DFT results

DFT-r2SCAN predicts that BaNiSi3 (I4mm) has a r2SCAN resistivity of a square wire of width 8 nm at 300 K of 33.1 μΩ·cm.
DFT-r2SCAN predicts that LiPt2Cu2 (R-3m) has a r2SCAN resistivity of a square wire of width 8 nm at 300 K of 7.7 μΩ·cm.